Simulation summary

Formula; Space group; System; Method; Remark; Result
gas-phase dissociative electron attachment e⁻ + GaCl2(SMe) → GaCl2⁻ + SMe; -; -; r2SCAN-D4//ωB97X-D3(BJ); not checked against measurements; thermochemical threshold at 0 K 0.22 eV
gas-phase reaction TeHMe → TeMe + H; -; -; ωB97M-V//PBE0-D3(BJ); spin-orbit coupling is treated only roughly; "bond dissociation enthalpy (BDE) at 298 K 262.4 kJ mol⁻¹; reaction Gibbs free energy at 298 K and 1 bar 233 kJ mol⁻¹; reaction Gibbs free energy at 500 K and 1 bar 212 kJ mol⁻¹; reaction Gibbs free energy at 700 K and 1 bar 191 kJ mol⁻¹"
α-Al2O3; No. 167; Cl_O–O_i center, charge -1; r²SCAN; -; "net atomic charge from Bader analysis for one Al atom 4.2 Å from the center of the defect 2.51 e; net atomic charge from Bader analysis for one O atom 4.3 Å from the center of the defect -1.67 e; net atomic charge from Bader analysis for one Al atom 4.8 Å from the center of the defect 2.50 e; net atomic charge from Bader analysis for one Al atom 5.7 Å from the center of the defect 2.49 e; net atomic charge from Bader analysis for one O atom 6.2 Å from the center of the defect -1.66 e; net atomic charge from Bader analysis for one O atom 6.4 Å from the center of the defect -1.66 e"
chlorine substituted for scandium at the symmetrical Σ11 (113)[1-10] tilt boundary in Al3Sc with the L1_2 structure; -; substituting for Sc 1.5 Å from the boundary plane, one solute atom per 1.11 nm²; r²SCAN; not checked against measurements; segregation energy relative to a substitutional site in bulk Al3Sc (negative = favorable segregation) -1.71 eV
Ru(cyclo[CCHCHCHCHCH])(chd) adsorbed on Al-terminated RuAl(100); -; chd: 1,3-cyclohexadiene; optB88-vdW//rev-vdW-DF2; the same calculation in rev-vdW-DF2 missed its lab check; formation energy w.r.t. Ru(s) + CH4(g) + H2(g) 11.07 eV
H2S adsorbed on 4H-SiC(0001), with one H on each top Si atom; -; coverage 1.02 per nm², intact; ωB97M-V//r2SCAN+rVV10; not checked against measurements; adsorption energy, negative when adsorption is favourable -0.14 eV
amorphous WO3 with 4.1 OH/nm² (model of the native oxide on W); -; "reaction C2H5O* → C2H4 + O* + H* at a full inhibitor layer of ethanol (bound by EtOH + OH* → C2H5O* + H2O; 3.4 per nm²), 1.46 nm² cell"; ωB97M-V//r2SCAN+rVV10; "r2SCAN+rVV10 missed its lab check on layers' densities and losses; a lower path may exist; may be too low, as electrons probably enter the slab's coarsely sampled conduction band; one patch of a glass that a learned potential made"; activation energy (E_act) 2.08 eV
antipolar orthorhombic (Pbca) ZrO2 with Mg on 3.12% of the cation sites and compensating vacancies on 1.56% of the O sites; -; clamped to the polar phase's (001) plane at -1% biaxial strain, in its own lowest orientation, one quasi-random Zr31MgO63 cell; r2SCAN+rVV10; -; "cell volume normalised by the number of cation sites 33.37 Å^3; half the trace of the in-plane stress tensor (tensile positive) -3.0 GPa"
acidic Hf–O hydrolysis (cluster: Hf(OH)3-OHf(OH)3, model for: HfO2, etchant: aq. H3O⁺); -; 1 further explicit water, etchant at 1 mol/L, hydrolysis; ωB97M-V/SMD//B3LYP-D4; "this method missed its lab check; includes the metal's uptake of water; the metal may hold too few waters; with so few waters the separated reactants lie too high, so the etchant seems too reactive; forms with a further bridge, which can be much lower, were left out"; "electronic energy of the reactant complex relative to the isolated reactants -157.1 kJ mol⁻¹; ΔE‡ for Hf–O cleavage relative to separated reactants -94.8 kJ mol⁻¹; ΔE_elec of the product complex vs. separated reactants -96.3 kJ mol⁻¹"
LuNi2Ge2; I4/mmm; r2SCAN structure; r2SCAN with spin–orbit coupling + Boltzmann transport with a constant mean free path; "the same calculation in r2SCAN missed its lab check; the mean Hall coefficient's sign depends on the scattering that is assumed"; "initial slope dρ_H/dB of the ordinary Hall resistivity for B ∥ a at 295 K (negative if electron-like) 0.542 ×10⁻¹⁰ m³/C; ordinary Hall resistivity per unit field ρH/B at 295 K for weak B along c (negative for electron-like conduction) -1.02 ×10⁻¹⁰ m³/C; orientationally averaged weak-field ordinary Hall coefficient at 295 K 0.022 ×10⁻¹⁰ m³/C"
4H-SiC (P63mc) with Al on 2.78% of the C sites (1.3×10²¹ cm⁻³); -; periodic array of neutral dopants, site beside 4 Si (quasi-cubic), at the undoped r2SCAN lattice, site symmetry 3m, no spin-orbit coupling; HSE06 on r2SCAN geometries; "not checked against measurements; another form is close in energy, and other methods may prefer it"; "calculated mean energy of the lowest majority-spin impurity band in the gap (above the valence band edge) 0.61 eV; calculated bottom of the lowest majority-spin impurity band in the gap (above the valence band edge) 0.44 eV; calculated top of the lowest majority-spin impurity band in the gap (above the valence band edge) 1.19 eV; lowest in-gap impurity-band filling (majority spin) 100 %; share on Al of the lowest majority-spin impurity band in the gap 22 %; share on Al's neighbors of the lowest majority-spin impurity band in the gap 33 %"
amorphous InGaZnO4 quenched at 3 K/ps; -; "interstitial H (charge 0; as H on metal; nearest metals Zn at 1.8 Å, Zn at 1.9 Å, In at 2.5 Å, Ga at 2.8 Å and Zn at 3.4 Å)"; r²SCAN; "not checked against measurements; a learned potential made the glass; the structure isn't a minimum in HSE06; this form is never the stable one in HSE06"; "standard deviation of the complete electron paramagnetic resonance line shape from hyperfine coupling to indium, gallium and hydrogen nuclei 17.5 mT; residual In, Ga and H hyperfine-induced ESR width without the dominant nucleus (SD of the full spectrum about its centre) 9.2 mT; fractional spin participation ratio in a supercell of approximately 170 atoms 0.048"
gaseous Cu(CO)2; -; name: dicarbonylcopper; binary-encounter-Bethe (BEB) theory on Hartree-Fock orbitals with an ωB97M-V threshold; "not checked against measurements; Hartree-Fock's electronic state may differ from DFT's"; "electron-impact total ionization cross section (TICS) at 8 eV 0.439 Å²; electron-impact total ionization cross section (TICS) at 10 eV 0.830 Å²; electron-impact total ionization cross section (TICS) at 12 eV 1.14 Å²; electron-impact total ionization cross section (TICS) at 15 eV 1.52 Å²; electron-impact total ionization cross section (TICS) at 20 eV 2.56 Å²; electron-impact total ionization cross section (TICS) at 30 eV 4.82 Å²"
gaseous RuF3; -; -; r2SCAN-D4//PBE0-D3(BJ); -; energy of the doublet relative to the quartet 55.3 kJ/mol
AsH3 adsorbed on Si-CH3-terminated a-SiO2 (4.1 Si-CH3 nm⁻²); -; coverage 0.69 per nm², intact; r2SCAN+rVV10; one small patch, and a learned potential made the glass; "total Bader charge summed over the adsorbate atoms, net of nuclear charge 0.02 e; vacuum-level change caused by the adsorbate 0.06 eV"
WI3* → WI2* + I* on the Si-terminated tetragonal WSi2(112) surface; -; -; harmonic transition-state theory on r2SCAN+rVV10//rev-vdW-DF2; the same calculation in rev-vdW-DF2 missed its lab check on barriers; "log10 kf(200 °C) in s⁻¹ 12.0; log10 kf(300 °C) in s⁻¹ 12.0; log10 kf(400 °C) in s⁻¹ 12.1; log10(k_rev/s⁻¹) at 300 °C, per site at unit coverages 9.5"
Pt; No. 225; freestanding nanowire (growth direction [100], diameter 1.25 nm), 32 atoms per repeat; GGA-PBEsol; not checked against measurements; "formation energy per atom relative to the parent bulk crystal at 0 K 0.736 eV/atom; excess energy per unit nominal surface area at 0 K 2.45 J/m²"
an extra Ru atom in fluorosilicate glass (SiOF) with 7% F; -; charge +1, mean over cells; DD-PBE0 on r2SCAN geometries; "not checked against measurements; the glass is a bond-switching model"; energy barrier to migrate 10 Å from the most stable site 0.49 eV
dicobalt hexacarbonyl tert-butylacetylene adsorbed on a free monolayer of WSe2; -; coverage 0.66 per nm², intact; rev-vdW-DF2//r2SCAN+rVV10; not checked against measurements; adsorption energy, negative when adsorption is favourable -0.70 eV
the reaction CH3N* → CH3* + N* on Si-terminated hexagonal MoSi2(10-11); -; -; optB88-vdW//rev-vdW-DF2; the same calculation in rev-vdW-DF2 missed its lab check; transition-state energy relative to the adsorbed reactant 2.13 eV
wurtzite ZnO alloyed with Be at 25% of the cation sites; -; (0001) film at +2% biaxial strain, one quasi-random Zn36Be12O48 cell; r²SCAN; the same calculation in HSE06 missed its lab check; calculated VBM–CBM gap (counting any defect levels) 2.11 eV
smooth, clean C40-NbSi2(10-10) surface, Nb-terminated; -; cut with its top layer 0.66 Å above the next (Si) layer, primitive surface cell; PBEsol + Boltzmann transport; the same calculation in r2SCAN missed its lab check on pure metals; "1 - p (0 for a specular surface) 0.350; excess resistivity × film thickness per surface, thick-film limit, mean over current directions 11.28 μΩ cm nm; excess resistivity × film thickness per surface, thick-film limit, for current flow along [1-210] 11.58 μΩ cm nm; excess resistivity × film thickness per surface, thick-film limit, for current flow along [0001] 10.99 μΩ cm nm; surface diffuseness 1 − p of the unrelaxed structure (0 = fully specular) 0.358; slope of film resistivity versus inverse thickness per surface, thick-film limit, if surface scattering were fully diffuse 32.24 μΩ cm nm"
fluorinated monoclinic HfO2(-111), with 18.3 F per nm²; -; "ligand transfer F* + SiCl4 → Cl* + SiFCl3, which hands Cl to a top Hf atom (originally bonded to 5 F and 3 O; already with 1 Cl in place of as many F), 1.31 nm² cell"; transition-state theory on ωB97M-V//r2SCAN+rVV10; "r2SCAN+rVV10 missed its lab check on barriers; a higher saddle may lie on the way; the products lie above the transition state; the starting surface has a lower form; the surface is metastable, as it has a lower form"; "log10(rate/s⁻¹) per free site, from the gas at 1 Torr and 150 °C -8.5; log10(rate/s⁻¹) per free site, from the gas at 1 Torr and 250 °C -6.8; log10(rate/s⁻¹) per free site, from the gas at 1 Torr and 350 °C -5.7; lg(k/s⁻¹) at 150 °C, reactant already adsorbed -2.9; lg(k/s⁻¹) at 250 °C, reactant already adsorbed -0.3; lg(k/s⁻¹) at 350 °C, reactant already adsorbed 1.5"
amorphous In-Ga-Zn-O (In:Ga:Zn = 2:2:1); -; "O atom (of a hydroxyl; neighbours Ga at 1.82 Å (which has 4 O), In at 2.13 Å (6 O); H at 1.010 Å; 1.01 Å from the defect) at interstitial H (charge +1; as a hydroxyl; nearest metals Ga at 2.3 Å, Ga at 2.3 Å, Zn at 2.4 Å, Zn at 2.5 Å and In at 2.6 Å)"; r²SCAN; "not checked against measurements; a learned potential made the glass; includes a lasting rearrangement of the glass; without the cell's charged background, about 0.2 eV higher per unit of positive charge; with the core hole its sign may differ"; "O 1s BE shift (initial state only) vs. mean O BE of the defect-free film 0.30 eV; ΔEB(O 1s, initial state) with respect to the same site in the defect-free cell 0.22 eV"
CCHCHCHC* dissociation to CHCHCHC* + C* on C49-TiSi2(021) (Si termination, a < c < b setting); -; -; RPBE//rev-vdW-DF2; not checked against measurements; reaction energy relative to isolated adsorbed species, without coadsorbate interactions 0.06 eV
the aqueous oxidation of the Ge-H bond of GeH(SiH3)(OH)-H (a cluster model of SiGe) by HO2⁻; -; 3 further explicit waters, etchant at 1 mol/L, multistep oxidation; ωB97M-V/SMD//B3LYP-D4; "this method missed its lab check; no saddle was found, so a constrained structure stands in for it"; ΔE‡_el (separated reactants → TS1, Ge-O bond formation) -28.0 kJ mol⁻¹
gaseous SiBr(NMe2)2⁺; -; singlet, cation of: bromobis(dimethylamido)silicon; ωB97X-D3(BJ); -; ZPE correction 4.646 eV
LaIrIn5; No. 123; r2SCAN structure; HSE06 + Boltzmann transport with a constant relaxation time; the same calculation in r2SCAN missed its lab check on Hall coefficients for a constant mean free path; "initial slope dρ_H/dB of the ordinary Hall resistivity for B ∥ a at 295 K (negative if electron-like) 1.18 ×10⁻¹⁰ m³/C; ordinary Hall resistivity per unit field ρH/B at 295 K for weak B along c (negative for electron-like conduction) -4.36 ×10⁻¹⁰ m³/C; orientationally averaged weak-field ordinary Hall coefficient at 295 K -0.667 ×10⁻¹⁰ m³/C"
the aqueous oxidation of the In-P bond of InCl2(H2O)-PH2 (a cluster model of InP) by Br2; -; 3 further explicit waters, etchant at 1 mol/L, multistep oxidation; ωB97M-V/C-PCM//B3LYP-D4; "this method missed its lab check; rough, as its top isn't a saddle; the metal has fewer neighbors than in many solids, so may react far more easily than its film; the metal may hold too few waters; ωB97M-V's barriers on metals are below measured ones"; "activation free energy at 25 °C (largest rise from the reactants or any earlier minimum) 18.5 kJ mol⁻¹; log10 of the Eyring rate constant per bond (s⁻¹) at 25 °C and 1 M etchant 9.6"
Ru(0001) with 4.0 F per nm² on its terrace; -; etch step *RuO2F + *F → RuO2F2(g) (the Ru is an adatom, and takes F from the terrace), 1.01 nm² cell; transition-state theory on r2SCAN+rVV10; "not checked against measurements; a higher saddle may lie on the way; a structure isn't fully relaxed; the path was followed in a higher electronic state; the products lie above the transition state"; "decimal logarithm of the rate constant for surmounting the barrier (s⁻¹) at T = 25 °C 0.3; decimal logarithm of the rate constant for surmounting the barrier (s⁻¹) at T = 250 °C 6.1; decimal logarithm of the rate constant for surmounting the barrier (s⁻¹) at T = 600 °C 9.1"
amorphous In-Ga-Zn oxide (In:Ga:Zn = 4:1:1); -; "O atom (bonded to 2 In and 1 Ga; 2.92 Å from the defect) at an O vacancy holding one H (charge -1; as H on metal; the missing O was bonded to 3 In and 1 Ga; nearest metals In at 1.6 Å, In at 1.7 Å, In at 2.5 Å, In at 3.3 Å and In at 3.4 Å)"; r²SCAN; "such values missed their lab check; a learned potential made the glass; it may ionize in a larger cell; metals trap two of the electrons, and in HSE06 such forms are almost never as stable as charge +1"; "¹⁷O quadrupole coupling constant (C_Q) 4.50 MHz; asymmetry ηQ of the quadrupole coupling tensor 0.58"
zinc-blende InAs; F-43m; Ge on In's site, charge +1, no free-carrier scattering; r2SCAN + T-matrix and Boltzmann transport; "this method missed its lab check on dopants that give free carriers; the defect's scattering is probably a little low; the host's gap nearly or wholly closes in this functional"; "number density of defects degrading the 300 K lattice thermal conductivity by 10% 3.3e+19 cm⁻³; number density of defects degrading the 300 K lattice thermal conductivity by 50% 6.6e+20 cm⁻³"